{"formula": "Na3Ta2BiO9", "sg": "P-3m1", "xc": "optB88-vdW", "calculated band gap [eV]": 2.09}
{"formula": "tetragonal RhCu4", "sg": "#139", "xc": "HSE06", "calculated band gap [eV]": 0.00}
{"formula": "white P", "sg": "#2", "case": "at 1 GPa", "xc": "DD-r2SCANH", "calculated band gap [eV]": 3.84, "expt.": "P (fibrous red phosphorus, P-1) at ambient pressure: band gap 1.9 eV"}
{"formula": "B7N5As2", "sg": "I-4m2", "case": "on the lattice of B7N5P2", "xc": "TASK", "calculated band gap [eV]": 0.42}
{"formula": "PbSi3", "sg": "Fmm2", "xc": "mBEEF", "calculated band gap [eV]": 0.00}
{"formula": "Ag4TiS4", "sg": "I-42m", "case": "on the lattice of Ag4TiSe4", "xc": "TASK", "calculated band gap [eV]": 1.96}
{"formula": "Ta2NbGa2", "sg": "P4/mbm", "case": "on the lattice of Ta2NbSi2", "xc": "HSE06", "calculated band gap [eV]": 0.00}
{"formula": "ferroelectric orthorhombic HfO2", "case": "-4.5% uniaxial strain along [001], other dimensions held", "xc": "HSE06", "calculated band gap [eV]": 6.20, "expt.": "unstrained HfO2 (phase not stated): band gap 5.5 eV"}
{"formula": "trigonal BaInSnH", "sg": "#156", "xc": "HSE06", "calculated band gap [eV]": 0.87}
{"formula": "rhombohedral ordered MgAl0.5In1.5Se4", "sg": "#166", "xc": "DD-RSH-CAM", "calculated band gap [eV]": 2.14}
{"formula": "cubic CaMg", "sg": "#221", "xc": "HSE06", "calculated band gap [eV]": 0.00}
{"formula": "Cu2ZnSiS4", "sg": "Pmn21", "case": "+1.5% uniaxial strain along [001]", "xc": "GW (G0W0@r2SCAN)", "calculated band gap [eV]": 2.24, "expt.": "unstrained Cu2ZnSiS4 (orthorhombic, wurtzite-derived, Pmn21): band gap 3.04 eV"}
{"formula": "monoclinic KCdClBr2", "sg": "#11", "xc": "HSE06", "calculated band gap [eV]": 4.25}
{"formula": "cubic WRu2Zn", "sg": "#225", "xc": "LDA", "calculated band gap [eV]": 0.00}
{"formula": "Ga5N3As2", "sg": "R3m", "case": "at 5 GPa", "xc": "HISS", "calculated band gap [eV]": 0.00}
{"formula": "wurtzite ZnS", "case": "+2% biaxial strain in the (10-10) plane", "xc": "MS2", "calculated band gap [eV]": 2.33, "expt.": "unstrained ZnS (2H, P63mc): band gap 3.91 eV (2 K, gap at Gamma)"}
{"formula": "rhombohedral CaGeIn4O8", "sg": "#160", "xc": "r2SCAN", "calculated band gap [eV]": 1.30}
{"formula": "Li6NO5I", "sg": "F-43m", "xc": "HSE06", "calculated band gap [eV]": 5.88}
{"formula": "rhombohedral TlCu2InCl6", "sg": "#148", "xc": "r2SCAN", "calculated band gap [eV]": 1.54}
{"formula": "Au2CdZn3AlGaS8", "sg": "P1", "xc": "DD-RSH-CAM", "calculated band gap [eV]": 2.82}
{"formula": "Mg6AlSn", "sg": "P4/mmm", "xc": "r2SCAN", "calculated band gap [eV]": 0.00}
{"formula": "tetragonal HfZrZnAg", "sg": "#99", "xc": "HISS", "calculated band gap [eV]": 0.00}
{"formula": "orthorhombic TiPt2", "sg": "#71", "xc": "PBEsol+DMFT", "calculated band gap [eV]": 0.00}
{"formula": "Pt3Cu2", "sg": "R-3m", "xc": "HSEsol", "calculated band gap [eV]": 0.00}